With HSE, we obtain for a-In-Ga-Zn-O (In:Ga:Zn = 5:1:6) containing an O_i defect (E_F = E_c, μ = ½E(O2), O_a–O_b peroxo species when q = 0, r(O_a–Zn) = 2.04 Å, r(O_a–In) = 2.22 Å, r(O_b–In) = 2.36, 2.44, 2.47 Å) (remark: a learned potential made the glass; not checked against measurements, and a related check on crystals missed; one site in one model) a formation energy (charge 0) of 0.82 eV.
With transition-state theory on PBEsol, we obtain for a lone rhodium adatom at a B step on Rh(111) whose edge has nickel in every second site (remark: the same calculation in r2SCAN+rVV10 missed its lab check on barriers; functionals disagree on its spin; the added element's arrangement is assumed) a rate per path of descending the step by a hop (25 °C) of 27 s⁻¹, a rate per path of descending the step by a hop (100 °C) of 4000 s⁻¹, a rate per path of descending the step by a hop (250 °C) of 1.2e+06 s⁻¹ and a rate per path of descending the step by a hop (400 °C) of 2.9e+07 s⁻¹.
With r²SCAN, we obtain for SiC in P63mc (4H, uniaxial tensile stress along [10-10]) a Young's modulus (at small strain) of 503 GPa.
Calculations on the reaction O-H* + MoCl5 → O-MoCl4* + HCl at a full inhibitor layer of ethanol (bound by EtOH + OH* → C2H5O* + H2O; 5.6 per nm²), less one molecule per cell, on Cu2O(100) with bridging OH at an areal density of 5.6/nm², standing in for copper's native oxide (supercell area of 1.43 nm²) with rev-vdW-DF2//r2SCAN+rVV10 (remark: not checked against measurements; the separated products may be too high) yield a reaction energy (from the separated reactants to the separated products) of -0.62 eV.
With r²SCAN, we obtain for an O atom (bonded to 2 In and 1 Ga at 1.82 to 2.28 Å) in a-InGaO (In:Ga = 3:1) (pristine structure from quench run 3) (remark: such values missed their lab check; a learned potential made the glass) a quadrupole coupling C_Q of ¹⁷O of 1.58 MHz and a field-gradient asymmetry η of 0.84.
Calculations on the polar Pca2₁ phase of ZrO2 with 6.25 cat.% Gd and compensating vacancies on 1.56% of O sites (single-domain (111) epitaxial film at +1% in-plane biaxial strain, single Zr30Gd2O63 SQS, 1 ∥ long axis, 3 ∥ polarization defined relative to the fluorite phase) with r2SCAN+rVV10 yield a clamped-ion piezoelectric constant e33 of 0.60 C/m², an internal-strain part of the piezoelectric constant e33 of -1.46 C/m² and a clamped-ion elastic constant C33 of 411 GPa.
Calculations on N on O's site next to N on O's site in bixbyite In2O3 in Ia-3 (charge +1, spin 1/2, about C2 symmetry, nucleus: In with 4 O at 2.12 to 2.16 Å and 2 N at 2.22 Å, 2.22 Å from the atom with the most spin) with HSE yield a quadrupole coupling eQVzz/h of ¹¹⁵In of -86.5 MHz, a field-gradient asymmetry η of 0.24, a net spin on the atom (in its Voronoi cell) of 0.016 electrons, a net s spin on the atom (in its PAW sphere) of -0.017 electrons and a net d spin on the atom (in its PAW sphere) of 0.025 electrons.
With ωB97M-V/C-PCM//B3LYP-D4, we obtain for Si–Si oxidation by HO2⁻(aq) in silicon modeled as the Si(SiH3)2F-SiH3 cluster (with 3 extra water molecules treated explicitly, 1 mol L⁻¹ etchant, oxidation via a multistep mechanism) (remark: this method missed its lab check; the change with temperature is unreliable; rough, as its top isn't a saddle) a log10 of the Eyring rate per bond in s⁻¹ (80 °C, 1 mol/L of etchant) of 7.3.
Calculations on cleavage of free TiCl(OH)⁺ into Ti(OH) and Cl with the charge retained on the Cl fragment with ωB97M-V//ωB97X-D3(BJ) (remark: not checked against measurements; a ground state's spin is unsure) yield a dissociation energy at 0 K of 10.76 eV.
Calculations on CH3NCH2 on the Sc/Si-terminated ScSi(010) surface (c < a < b setting) with rev-vdW-DF2 (remark: the program warned about an electronic state) yield a zero-point energy change on adsorption of -0.04 eV, a net Bader charge on the adsorbate of -1.10 e, a work function change on adsorption (one adsorbate per 1.16 nm²) of 0.41 eV and a highest harmonic wavenumber of the adsorbate of 2967 cm-1.
With HSE, we obtain for a dangling bond on an N atom bonded to three Ga, near SiO2/polar-GaN interfaces (1.0 Å from the SiO2/N-face GaN(000-1) interface (interface 2), on the GaN side) (remark: one site in one model; this method failed its lab check on Si and SiC) a vertical level above valence band of GaN (charge 0 to -1) of 2.49 eV, a relaxation energy after the vertical transition (charge 0 to -1) of 0.81 eV, a vertical level above valence band of GaN (charge -1 to 0) of 0.93 eV, a relaxation energy after the vertical transition (charge -1 to 0) of 0.75 eV and a mass-weighted displacement ΔQ between the charge states (0/-1) of 2.1 amu^½ Å.
Calculations on an unsaturated bond on a C atom bonded to three Si atoms, close to the interface of SiO2 on the polar faces of 4H-SiC, model 4 (0.8 Å into the 4H-SiC from interface 2, the C face, (000-1), of 4H-SiC against SiO2, total charge 0, reaction: C• + H2 → C-H + H) with HSE (remark: one path at one site in one model; the reactants have a lower arrangement; the products have a lower arrangement; this method missed its lab check) yield a reaction energy (final less initial state) of -0.37 eV.
Calculations on a surface Si atom (bonded to 3 Si, and to Si of the adsorbate; 0.3 Å below the adsorbate-free surface's top heavy atom) beside reacted SiMe2Cl2 (split into C2H6ClSi (on Si) and Cl (on Si)) on clean Si(100)-p(2×2) with buckled dimers (θ = 0.85 nm⁻²) with HSE06 ΔSCF on r2SCAN+rVV10 geometries (remark: its lab check passed, but had no case like this; other products may be lower) yield a core-level Si 2p3/2 binding energy (from the vacuum level of the adsorbate-free surface, calibrated to one measured line) of 104.39 eV and a core-level Si 2p3/2 binding-energy shift (relative to the substrate's own line) of 0.09 eV.
With r2SCAN+rVV10, we obtain for the polar Pca2₁ phase of Hf0.5Zr0.5O2 with 6.25 cat.% Ce ((001) thin film under 0% biaxial strain, one quasirandom Hf15Zr15Ce2O64 supercell) (remark: not checked against measurements) a mean static permittivity (at fixed strain) of 24.1, a static permittivity normal to the film (at fixed strain) of 25.5, a mean optical permittivity of 5.03, a static permittivity along the long axis a (at fixed strain) of 21.0, a static permittivity along b (at fixed strain) of 25.8 and a static permittivity along the polar axis c (at fixed strain) of 25.5.
With r²SCAN, we obtain for an interstitial O2 molecule in amorphous In-Zn oxide (In:Zn = 5:1) (at a site beside a void where it rests at charge 0 as a triplet O2 molecule, with O bonded to no metal, and O bonded to no metal, Fermi level at the conduction band minimum, against O2 gas) (remark: a learned potential made the glass; not checked against measurements, and a related check on crystals missed; without dispersion; one site in one model) a formation energy (charge 0) of 0.25 eV.
Calculations on the bound O–vacancy pair, with the vacancy on the Ti site, in TiSi2 in Fddd (O coordination: 2 Si, incl. E_f(V_Ti) vs. elemental Ti, O source: O2 gas) with r2SCAN+rVV10 on rescaled r2SCAN geometries (remark: not checked against measurements) yield a solution energy (without zero-point energy) of 1.50 eV and a solution energy (with zero-point energy from r2SCAN) of 1.52 eV.